{"formula": "monoclinic CdNa2Ge2Se6", "sg": "Cc, monoclinic", "case": "ion: Ag, by: interstitial, directions: 1", "xc": "a learned potential (on structures that it relaxed and DFT didn't)", "lowest barrier to long-range interstitial Ag migration from a machine-learned interatomic potential [eV]": 0.48}